1. low quartz (silicon(IV) oxide), magnesium replacing silicon next to an oxygen vacancy defect, overall spin moment 1 μB when the defect charge is -1, 0 μB when it is -2, metastable arrangement when it is -2: HSE06 (remark: such values missed their lab check) reorganization energy in charge state -1, from the optimized geometry of charge state -2 1.66 eV, dimensionless Huang–Rhys coupling constant S for the defect relaxing in charge state -1 from its charge -2 geometry 43, effective phonon frequency ħΩ for charge state -1 in the -1/-2 configuration coordinate diagram 33 meV, reorganization energy in charge state -2, from the optimized geometry of charge state -1 1.90 eV, dimensionless Huang–Rhys coupling constant S for the defect relaxing in charge state -2 from its charge -1 geometry 38, effective phonon frequency ħΩ for charge state -2 in the -1/-2 configuration coordinate diagram 44 meV
2. HfZrO4 (hafnium zirconate) in Pc, #7, aluminum replacing hafnium next to yttrium replacing zirconium, polar orthorhombic phase, Hf and Zr in alternate (001) planes, charge -1, spin 1/2, about C1 symmetry, nucleus: Hf with 7 O at 2.03 to 2.28 Å, 4.63 Å from the atom with the most spin: r2SCAN on HSE06 geometries (remark: this charge is never the stable one) Voronoi atomic spin population ρ 0.001 electrons
3. monoclinic HfO2 in P21/c, F on O's site next to Zr on Hf's site, charge -1, on the O site with 3 Hf at 2.04 to 2.14 Å: r2SCAN Bader charge on a single Hf atom at 3.8 Å from the defect centre 2.51 e, Bader charge on a single Hf atom at 4.0 Å from the defect centre 2.60 e, Bader charge on a single Hf atom at 4.2 Å from the defect centre 2.47 e, Bader charge on a single O atom at 4.7 Å from the defect centre -1.35 e, Bader charge on a single O atom at 5.2 Å from the defect centre -1.30 e, Bader charge on a single O atom at 6.2 Å from the defect centre -1.30 e
4. single Fe atom adsorbed on Ru(10-10): transition-state theory on RPBE with PBEsol's prefactor (remark: the same calculation in r2SCAN+rVV10 missed its lab check on barriers; the slab's magnetism may be an artefact) per-path rate constant for hopping in the direction with the second-lowest barrier at 25 °C 0.00027 s⁻¹, per-path rate constant for hopping in the direction with the second-lowest barrier at 100 °C 0.44 s⁻¹, per-path rate constant for hopping in the direction with the second-lowest barrier at 250 °C 2100 s⁻¹, per-path rate constant for hopping in the direction with the second-lowest barrier at 400 °C 220000 s⁻¹
5. adsorbate-free α-Al2O3(1-102), ordered monolayer of the alcohol C10H5F17O (R-OH → RO* + H*, R = 1H,1H,2H,2H-perfluorodecyl, H* on a surface anion), 2.05 molecules/nm², 1 per cell: rev-vdW-DF2 gauche defect count of the molecular tails 1 per cell, mean number of surface anchoring bonds 2 per molecule, bond distance between the adsorbate O and the surface Al 1.82 Å, bond distance between the adsorbate F and the surface Al 2.16 Å
6. amorphous Ga-Zn oxide (Ga:Zn = 1:5), Zn atom (neighbours O at 1.93, 1.99, 2.03 and 2.05 Å; nearest metal Zn at 2.79 Å; 2.67 Å from the defect) at an O vacancy holding one H (charge 0; as H on metal; the missing O was bonded to 1 Ga and 2 Zn; nearest metals Zn at 1.8 Å, Zn at 2.1 Å, Zn at 2.7 Å, Ga at 2.7 Å and Zn at 2.8 Å): LAK on r2SCAN geometries (remark: a learned potential made the glass; this form is never the stable one in HSE06) s-projected atomic spin population (PAW sphere) 0.003 electrons, n_p↑ − n_p↓ within the atomic PAW sphere 0.002 electrons, d spin density integrated over the atom's PAW sphere 0.003 electrons
7. one Ti atom replacing one Al atom 2.9 Å under the Al-terminated (100) face of NiAl: RPBE on rescaled rev-vdW-DF2 geometries (remark: the same calculation in rev-vdW-DF2 missed its lab check on pure metals; the clean slab may be magnetic) substitution energy of Ti for Al relative to bulk Ti and bulk Al 0.35 eV
8. SiHCl3(ads) → SiCl3(ads) + H(ads) on CoSi2(111) (Si termination, Si precoverage 16.1 nm⁻²), slab area 1.12 × 10⁻¹⁴ cm² per cell: RPBE//rev-vdW-DF2 E_TS relative to the gas-phase reactant 1.06 eV, transition-state energy relative to that on the clean surface, both referenced to the gas phase 0.11 eV
9. hexagonal gallium mononitride, manganese replacing gallium next to phosphorus replacing nitrogen, charge +1, spin 3/2, about Cs symmetry, nucleus: N with 1 Mn at 1.89 Å and 3 Ga at 1.98 to 1.99 Å, 1.89 Å from the atom with the most spin: HSE06 nitrogen-14 hyperfine interaction tensor eigenvalue closest to zero -1.62 MHz, ¹⁴N principal hyperfine coupling constant (middle by magnitude) -2.07 MHz, ¹⁴N hyperfine A-tensor eigenvalue with the largest absolute value -10.0 MHz, core polarisation term of the ¹⁴N isotropic HFCC 1.90 MHz